Computed values

Q: What does r2SCAN-D4//ωB97X-D3(BJ) give for gaseous Pd(NH2)(acac) (name: (acetylacetonato)(amido)palladium) (remark: not checked against measurements)?
A: The vertical ionization potential is 7.84 eV, the adiabatic IP is 7.16 eV, the vertical electron affinity is 0.90 eV, the electron affinity E(optimized neutral) − E(optimized anion) is 1.35 eV and the anion vertical detachment energy is 1.93 eV.

Task: estimate the r2SCAN+rVV10 result for GeH4 adsorbed on hydroxylated rutile SnO2(110), with 4.7 terminal OH and 4.7 bridging OH per nm² (coverage 0.78 per nm², intact) (remark: not checked against measurements; depends on the slab's thickness).
Answer: adsorption energy, negative when adsorption is favourable -0.24 eV

Task: estimate the DD-PBE0 on HSE06 geometries result for F on O's site next to Si on Hf's site in HfZrO4 [Pc] (polar orthorhombic phase, Hf and Zr in alternate (001) planes, charge 0, spin 1/2, on the O site with 2 Hf and 1 Zr at a mean 2.11 Å, about C1 symmetry, nucleus: Si with 3 O at 1.68 to 1.72 Å, part of the defect and with the most spin) (remark: this charge is never the stable one; the isotropic part lacks core polarization).
Answer: Si-29 contact hyperfine constant -1637 MHz and anisotropic ²⁹Si hyperfine constant b (A∥ = a + 2b) -57.3 MHz

Q: What does HSE06 give for Sc on Zr's site next to Ta on Zr's site in monoclinic ZrO2 [P21/c] (charge +1, spin 1/2, about C1 symmetry, nucleus: Ta with 7 O at 1.94 to 2.22 Å, part of the defect, 4.83 Å from the atom with the most spin) (remark: transition-metal guests' couplings missed their lab check; the PAW potential made test molecules' isotropic parts too large; the isotropic part lacks core polarization; in a test radical the isotropic part was over 25% off the all-electron value)?
A: The isotropic hyperfine coupling constant of ¹⁸¹Ta is -0.81 MHz.

Task: estimate the rev-vdW-DF2 result for the reaction Ru(C2H5)Cp(CO)2* → Ru(C2H5)Cp(CO)* + CO* on Ru(10-15) precovered with 8.9 CO per nm² (1.69 nm² cell) (remark: this method missed its lab check on clean surfaces' barriers; it binds differently on the clean surface).
Answer: TS energy shift, covered minus clean surface, gas-referenced 1.65 eV

Q: What does PBEsol + harmonic transition-state theory on rescaled r2SCAN geometries and vibrations give for an extra O atom in amorphous WN (mean over cells, no tunneling) (remark: not checked against measurements; one hop may have a higher saddle; an unconverged hop may be higher; mostly host atoms move at a saddle, so the prefactor is poor; leaves out a cell with no converged saddle; for H in metallic glasses such barriers are mostly above the measured ones; a learned potential made the glass; may be off by several orders of magnitude)?
A: The log₁₀(D/m² s⁻¹) at 25 °C is -47.8, the log₁₀(D/m² s⁻¹) at 100 °C is -39.5 and the log₁₀(D/m² s⁻¹) at 400 °C is -24.9.

Task: estimate the PBEsol on HSE06 geometries result for substitutional Mg on the Si site adjacent to a Si antisite on the C site (MgSi–SiC) in 4H-silicon carbide (4H polytype, charge +3, spin 1/2, on the quasi-cubic site of C and the quasi-cubic site of Si, about Cs symmetry, nucleus: Si with 3 C at 1.83 to 1.91 Å and 1 Mg at 2.37 Å, with the most spin, mean of 2 alike).
Answer: Voronoi spin population of the atom 0.218 electrons

Q: What does r²SCAN give for an ordered substitutional alloy with W occupying 1/16 of the Cu sites in copper (Cu) [#225] (Cu$_{15}$W cell with Im-3m symmetry, no net charge)?
A: The mean lattice parameter ⟨a⟩ (host-cell basis) is 3.610 angstrom.

Q: What does LDA on rescaled PBEsol geometries give for the surface step with line direction [1$\bar{1}$1] on the (110) plane of molybdenum disilicide (MoSi$_{2}$) (C11b structure, unreconstructed, monolayer-high step) (remark: the same calculation in r2SCAN+rVV10 missed its lab check; not converged with the slab's thickness or the k-mesh)?
A: The step energy ratio β/β_[1$\bar{1}$0] (per unit length) is 3.44.

Q: What does rev-vdW-DF2 give for the surface reaction SiH$_{2}$Br$_{2}$(ads) → SiHBr$_{2}$(ads) + H(ads) on ScSi(010) with mixed Sc/Si termination (c < a < b) (remark: this method missed its lab check; it probably has a faster way to split; further bonds break past the saddle; the top lies below the separated reactants or products)?
A: The transition-state level on the energy profile, with the gas-phase reactant as zero is -2.58 eV.

Q: What does rev-vdW-DF2 give for atomic Cl adsorbed on Si-terminated MnP-type RhSi(011) (axes b < a < c) precovered with 7.6 Cl per nm² (simulation cell of 1.58 nm² in the surface plane)?
A: The minimum adsorbate–surface Cl–Si distance is 2.07 angstrom.

Q: What does ωB97M-V/SMD//B3LYP-D4 give for the second transition state in the aqueous oxidation of the Si-Si bond of SiF3-SiH3 (a cluster model of silicon) by peracetic acid with HF (3 further explicit waters, etchant at 1 mol/L, its parts already together, multistep oxidation; at this point: Si-O forms, Si-Si breaks and O-O breaks)?
A: The Wiberg index of the scissile Si–Si bond to the leaving group is 0.71, the IAO partial charge of the central Si is 1.73 e and the leaving Si atom charge (IAO) is 0.33 e.

Q: What does r²SCAN give for an O atom (bonded to 3 Ga and 1 Zn; 2.39 Å from the defect) at an O vacancy holding two H (charge +2; as one H on metal and a hydroxyl; the missing O was bonded to 1 In, 1 Ga and 2 Zn; nearest metals Zn at 1.9 Å, Zn at 2.0 Å, Ga at 2.2 Å, In at 2.4 Å and Ga at 3.5 Å) in amorphous In-Ga-Zn oxide (In:Ga:Zn = 1:4:1) (remark: not checked against measurements; a learned potential made the glass; the structure isn't a minimum in HSE06; without the cell's charged background, about 0.2 eV higher per unit of positive charge; with the core hole its sign may differ)?
A: The initial-state O 1s binding energy relative to the average for oxygen in the defect-free film is 0.85 eV and the defect-induced initial-state shift in the O 1s binding energy of the same atom is 0.45 eV.

Q: What does r2SCAN on HSE06 geometries give for a P vacancy defect adjacent to the H interstitial (v$_{\mathrm{P}}$–H$_{\mathrm{i}}$) in zinc-blende gallium(III) phosphide [#216] (charge +1, spin 1/2, about Cs symmetry, nucleus: P with 4 Ga at 2.34 to 2.36 Å, 2.34 Å from the atom with the most spin) (remark: this charge is never the stable one)?
A: The Voronoi spin population of the atom is 0.067 electrons.

Task: estimate the B3LYP-D4/C-PCM result for the second transition state in the aqueous cleavage of the Si-O bond of Si-OH at a corner of the cube Si8O12, whose other corners bear H (a cluster model of SiO2) by water (helped by H3PO4) (3 further explicit waters, etchant at 1 mol/L, associative path; at this point: Si-O breaks).
Answer: Si–O(leaving group) distance 2.289 angstrom and modulus of the imaginary frequency ω$_{i}$ 121 1/cm

Task: estimate the LAK on r2SCAN geometries result for an O atom (bonded to 2 In and 1 Ga; 2.77 Å from the defect) at an O vacancy holding one H (charge -1; as H on metal; the missing O was bonded to 2 In and 1 Ga; nearest metals In at 1.6 Å, In at 2.1 Å, Ga at 2.4 Å, Zn at 3.6 Å and In at 3.9 Å) in amorphous In-Ga-Zn oxide (In:Ga:Zn = 10:1:1) (remark: such values missed their lab check; a learned potential made the glass; it may ionize in a larger cell; metals trap two of the electrons, and in HSE06 such forms are almost never as stable as charge +1).
Answer: ¹⁷O NMR quadrupolar coupling parameter C_Q -2.55 MHz

Q: What does r2SCAN+rVV10//rev-vdW-DF2 give for the decomposition of adsorbed Mo(NH$_{2}$)(PF$_{3}$)$_{4}$ to adsorbed Mo(NH$_{2}$)(PF$_{3}$)$_{3}$ and PF$_{3}$ over the Mo/N-terminated (001) surface of β-Mo$_{2}$N (remark: the same calculation in rev-vdW-DF2 missed its lab check; only an estimate, as no saddle converged)?
A: The E$_{TS}$ − E$_{IS}$, with the adsorbed reactant as initial state is 0.16 eV.

Q: What does r2SCAN on r2SCAN+rVV10 geometries give for a Ga atom (in CH2Ga; bonded to C, and to 3 O of the surface) of the adsorbed product of the step O-GaMe2* → O-Ga(CH2)* + CH4 (earlier: GaMe3 binds at O-H and loses Me as CH4) on hydroxylated β-Ga2O3(010), with 5.8 terminal OH and 5.8 bridging OH per nm² (coverage 0.73 per nm²) (remark: the product may have lower forms)?
A: The atoms-in-molecules (AIM) charge on Ga in the ground state is 1.61 e, the q$_{Bader}$(Ga) with the core hole (hole charge included) is 1.94 e and the Bader electrons gained by the adsorbate upon core-hole creation (overestimates the charge transfer) is 0.47.

Task: estimate the transition-state theory on HSE06-D3(BJ)//r2SCAN+rVV10 result for the reaction O-H* + SiMe4 → O-SiMe3* + CH4 (first ligand exchange) on a-SiO$_{2}$ at a surface coverage of 4.1 OH/nm² (periodic cell with a 1.45 nm² cross section) (remark: r2SCAN+rVV10 missed its lab check on barriers; one patch of a glass that a learned potential made; the reference surface relaxed to a lower form).
Answer: lg(r/s⁻¹) per vacant site for reaction from the gas phase at 100 °C and 1 Torr -12.4, lg(r/s⁻¹) per vacant site for reaction from the gas phase at 200 °C and 1 Torr -9.4, lg(r/s⁻¹) per vacant site for reaction from the gas phase at 300 °C and 1 Torr -7.4, lg(r/s⁻¹) per vacant site for reaction from the gas phase at 400 °C and 1 Torr -6.0, log10 surface reaction rate constant (s⁻¹, from the adsorbed state, 100 °C) -9.5 and log10 surface reaction rate constant (s⁻¹, from the adsorbed state, 200 °C) -4.7

Q: What does LAK on r2SCAN geometries give for an O atom (bonded to 4 In; 3.25 Å from the defect) at an O vacancy (charge 0; the missing O was bonded to 4 In; nearest metals In at 1.9 Å, In at 1.9 Å, In at 2.3 Å, In at 2.4 Å and In at 3.8 Å) in amorphous indium zinc oxide with an atomic In:Zn ratio of 5:1 (remark: such values missed their lab check; a learned potential made the glass; it may ionize in a larger cell)?
A: The ¹⁷O NMR quadrupolar coupling parameter C_Q is 2.22 MHz.

Q: What does HSE06 give for Hf on Al's site next to Zn on Al's site in α-Al2O3 [R-3c] (charge -1, spin 1/2, about C1 symmetry, nucleus: Al with 6 O at 1.85 to 2.00 Å, 3.52 Å from the atom with the most spin)?
A: The ²⁷Al nuclear quadrupole coupling constant (NQCC) is -5.27 MHz, the nuclear quadrupole coupling asymmetry η is 0.40, the Voronoi spin population of the atom is 0.005 electrons, the atomic s spin population ρ$_{s}$ (PAW sphere) is 0.003 electrons, the p-projected spin magnetization within the atom's PAW sphere is 0.002 electrons and the d-orbital spin population in the atom's PAW sphere is 0.001 electrons.

Task: estimate the ωB97M-V//ωB97X-D3(BJ) result for the gas-phase dissociation ZnMe(dmae)⁺ (rearranged) → ZnMe + dmae⁺ (rearranged) (dmae: 2-dimethylaminoethoxo) (remark: not checked against measurements).
Answer: 0 K dissociation energy 1.21 eV

Task: estimate the optB88-vdW//rev-vdW-DF2 result for the reaction SiH2Cl2* → SiHCl2* + H* on Si-terminated TaSi2(10-12) precovered with 15.7 F per nm² (1.53 nm² cell) (remark: the same calculation in rev-vdW-DF2 missed its lab check on clean surfaces' barriers; the layer has a lower arrangement that the search missed; the surface itself rearranges; counts from the reactant's rearranged layer; the search may have missed a lower arrangement of the layer; may include a further rebuilding of the surface).
Answer: transition-state level on the energy profile, with the gas-phase reactant as zero 1.30 eV

Q: What does ωB97X-D3(BJ) give for gaseous TiCl3(dmp)⁺ (doublet, cation of: trichloro(3-dimethylaminopropyl)titanium) (remark: the ion is at best metastable)?
A: The min ∠Cl-Ti-Cl is 103 deg, the maximum Cl–Ti–Cl valence angle is 118 deg, the minimum Cl-Ti-N angle is 97 deg and the maximum Cl-Ti-N angle is 116 deg.

Q: What does B3LYP-D4/C-PCM give for the third transition state in the aqueous cleavage of the Si-N bond of SiF3-NHSi(NH2)3 (a cluster model of silicon nitride) by H3PO4 (3 further explicit waters, etchant at 1 mol/L, associative path; at this point: Si-N breaks)?
A: The Si–N(leaving group) distance is 2.777 angstrom and the modulus of the imaginary frequency ω$_{i}$ is 39 1/cm.

Task: estimate the r2SCAN with half a core hole result for an O atom (neighbours Zn at 1.91 Å (which has 4 O), Zn at 1.96 Å (3 O), Zn at 2.03 Å (4 O), In at 2.16 Å (5 O); 2.51 Å from the defect) at an O vacancy (charge 0; the missing O was bonded to 1 In and 3 Zn; nearest metals Zn at 1.7 Å, Zn at 1.7 Å, Zn at 1.7 Å, In at 2.5 Å and In at 3.4 Å) in amorphous indium zinc oxide with an atomic In:Zn ratio of 1:5 (remark: such values missed their lab check; a learned potential made the glass).
Answer: change in oxygen K-edge X-ray absorption onset energy from that of the same atom without the defect -0.57 eV and centre-of-gravity shift of the O K-edge absorption spectrum with respect to the same atom in the defect-free cell -0.29 eV

Q: What does r2SCAN+rVV10 give for the reaction As-As + HCl → As-Cl + H-As of one molecule with one As-As bond in As$_{2}$Se$_{3}$ glass (at one 2.48 Å bond picked as typical, with the attacked As bonded to 2 Se and 1 As, and the leaving As to 2 Se and 1 As at angles of 97° and 102° to the bond, in the product) (remark: a learned potential made the glass; the attacked bond doesn't fully break)?
A: The Bader charge on the attacked As atom is 0.62 e, the net Bader charge on the departing As is 0.59 e, the AIM charge on the chlorine atom from the reactant molecule is -0.56 e and the Bader effective charge of the H atom that undergoes transfer is -0.18 e.

Q: What does transition-state theory on PBEsol with r2SCAN+rVV10's prefactor give for one Ir adatom on strained Au(111) (ε$_{xx}$ = ε$_{yy}$ = +1.5%) (remark: not checked against measurements; functionals disagree on its spin)?
A: The adatom hop rate per path along the easy diffusion direction at 25 °C is 4e+09 s⁻¹, the adatom hop rate per path along the easy diffusion direction at 100 °C is 1.5e+10 s⁻¹ and the adatom hop rate per path along the easy diffusion direction at 250 °C is 6.4e+10 s⁻¹.

Task: estimate the HSE06 result for Rh on In's site in ZnInGaO4 [R3m] (ordered model, neutral).
Answer: radial distance R of the 6 nearest O atoms from Rh 2.08 angstrom and k$_{stretch}$(Rh–O) for the 6 nearest O atoms 5.9 eV/Å²

Q: What does r²SCAN give for Si-for-Mo substitution at the commensurate tetragonal MoSi$_{2}$(110)/β-Si$_{3}$N$_{4}$(0001) interface (most open Mo site occupied by an antisite, 1 antisite/0.53 nm², supercell of 3:1 surface cells, relative rotation 29.9°, strain in Si$_{3}$N$_{4}$ 3.1% and 2.8%) (remark: not checked against measurements; an idealized interface, with no sites tried inside the Si3N4; the two sides sheared, so it depends on the coverage)?
A: The ΔE$_{seg}$ from a substitutional site in bulk MoSi$_{2}$ (negative = attractive) is -4.25 eV.

Q: What does RPBE ΔSCF on r2SCAN+rVV10 geometries give for a surface Co atom (bonded to 9 Co, and to F of the adsorbate; 0.1 Å above the adsorbate-free surface's top heavy atom; one of 6 alike) beside intact adsorbed WF6 on bare Co(0001) (coverage 1.19 per nm²) (remark: its lab check passed, but had no case like this; partly dissociated, with a bond stretched by over 18%; its calibration, in a metal, may not carry over; about the mean of a spin-split line)?
A: The Co 2p3/2 binding energy (referenced to the Fermi level, calibrated to one measured line) is 778.13 eV.

Q: What does rev-vdW-DF2 give for solid Zr(C9H15N2Si)4 (C9H15N2Si has SMILES Cc1cc[n-]c(=N[Si](C)(C)C)c1) (molecular crystal, SG P$\bar{1}$, 4 f.u./primitive cell) (remark: this method missed its lab check on differences between like compounds; this functional's sublimation energies depend on the pseudopotentials)?
A: The vibrationless sublimation energy Δ$_{sub}$E at 0 K is 182.4 kJ mol⁻¹, the Δ$_{sub}$H at 298 K (approximated by static Δ$_{sub}$E − 2RT) is 177.4 kJ mol⁻¹, the negative of the intermolecular lattice energy is 200.2 kJ mol⁻¹ and the ΔE$_{intra}$ (crystal conformation → relaxed gas-phase conformation) is -17.9 kJ mol⁻¹.